Calculated properties

* wurtzite AlN (P63mc), Li_{Al}, charge +1, spin 3/2, about C3v symmetry, nucleus: N with 4 Al at 1.88 to 1.90 Å, 2.93 Å from the atom with the most spin, mean of 6 alike: HSE06 principal ¹⁴N hyperfine value (smallest in size) -0.05 MHz, principal ¹⁴N hyperfine value (middle in size) -0.06 MHz, principal ¹⁴N hyperfine value (largest in size) 2.48 MHz, core-polarization part of the isotropic ¹⁴N hyperfine coupling -0.78 MHz
* beta-Ga2O3 (C2/m), Mo on Ga's site, tetrahedral Ga site, charge +1, 2 unpaired electrons, no free-carrier scattering, 1e20 defects/cm³: HSE06 (partly with r²SCAN force constants) + T-matrix and Boltzmann transport (remark: the same calculation in r2SCAN missed its lab check on dopants that give free carriers; leaves out scattering by the defect's spin or reorientation; the longest shear waves are probably too slow) mean phonon-defect scattering rate from the mass change alone (1 THz) 0.012 ns⁻¹
* otherwise H-covered Si(001)-2×1, band of the antisymmetric deformation of SiH3 bonded to Si (2 modes per cell) at the reacting site after the step Si2H6(g) → SiH3* + SiH3* (at the two atoms of one dimer (bare Si and bare C)), 2.4 nm² cell: PBEsol (remark: the product may have lower forms) harmonic wavenumber (intensity-weighted mean) 880 cm-1
* amorphous indium gallium zinc oxide with an atomic ratio of In:Ga:Zn = 1:3:2, Zn atom (neighbours O at 1.93, 1.97, 2.04 and 2.16 Å; nearest metal Zn at 2.68 Å; 3.68 Å from the defect) at interstitial H (charge +1; as a hydroxyl; nearest metals Ga at 2.4 Å, In at 2.6 Å, Ga at 2.7 Å, Zn at 2.9 Å and Ga at 3.2 Å): LAK on r²SCAN geometries (remark: such values missed their lab check; a learned potential made the glass; the sign means little, as η is near 1) quadrupole coupling C_Q of ⁶⁷Zn 22.2 MHz, field-gradient asymmetry η 0.93
* additional molybdenum atom in the amorphous SrTiO3 matrix, charge q = +4, average of all cells: r²SCAN+rVV10 on r²SCAN geometries (remark: not checked against measurements; a learned potential made the glass; a saddle is unconfirmed; a lower path may be missing) barrier to migrate 10 Å from its lowest site 5.54 eV
* a-InGaO (In:Ga = 1:2), O atom (bonded to 3 In and 1 Ga at 1.91 to 2.21 Å), melt-quench model no. 5, without defects: LAK on r²SCAN geometries (remark: such values missed their lab check; a learned potential made the glass) quadrupole coupling C_Q of ¹⁷O 1.29 MHz
* amorphous In-Zn oxide (In:Zn = 1:5), Zn atom (bonded to 5 O at 2.00 to 2.16 Å), defect-free, quenched sample 3: r²SCAN with semicore states (remark: such values missed their lab check; a learned potential made the glass) quadrupole coupling C_Q of ⁶⁷Zn 19.5 MHz
* hydroxylated hexagonal La2O3(0001) (10.0 OH/nm²), F atom (in F5W; bonded to W; F-W 1.87 Å) of the adsorbed product of the step O-H* + WF6 → O-WF5* + HF, θ = 0.83 nm⁻²: r²SCAN on r²SCAN+rVV10 geometries (remark: one of several forms of this termination; the surface is metastable, as it has a lower form; the product may have lower forms; a little less sure, as it converged slowly) Bader charge of F (with the core hole, counting its charge) 0.05 e, adsorbate's gain of Bader electrons with the core hole (which overstates the charge transfer) 0.35
* [Pt(NH3)3(H2O)]²⁺(aq) ⇌ [Pt(NH3)3(OH)]⁺(aq) + H⁺(aq): r²SCAN-D4/SMD//B3LYP-D4 with 12 explicit outer waters (remark: the same calculation in ωB97M-V/SMD missed its lab check; the method's mean absolute error on like measurements is 2.6 log units) pKa at 25 °C 0.6
* gaseous Mo(OH)4, name: tetrahydroxomolybdenum: binary-encounter-Bethe (BEB) theory on G0W0 levels//ωB97X-D3(BJ) (remark: not checked against measurements) peak total electron-impact ionization cross section 13.7 Å², electron energy at the peak of the ionization cross section 88 eV
* Ag(111)-supported Sn2 cluster, lowest-energy structure found, unreacted with the surface: PBEsol (remark: the same calculation in r2SCAN+rVV10 missed its lab check; the program warned about an electronic state) binding energy per atom against free atoms (positive if bound) 3.53 eV
* a-InGaZnO4 functionalized with OH at 6.9 groups/nm², F atom (in F4W; bonded to W) of the adsorbed product of the step O-H* + O-WF5* → (O)2WF4* + HF (earlier: WF6 binds at O-H and loses F as HF), θ = 0.86 nm⁻²: r²SCAN ΔSCF on r²SCAN+rVV10 geometries (remark: not checked against measurements; one small patch, and a learned potential made the glass; the surface is metastable, as it has a lower form; the product may have lower forms) initial-state part of the F 1s shift (relative to F bonded to W in gaseous WF6) -1.62 eV